Crystal & Symmetry & Case & Method & Calculated band-gap energy [eV] \\
\hline
rhombohedral NiCuAl3 & No. 160 & (11-20) facet, 5.5 Å thick film & DFT-HSE06 & 0.0 \\
CaCu2Al & R3m & (11-20) surface, 10.4 Å film & DFT (LDA) & 0.0 \\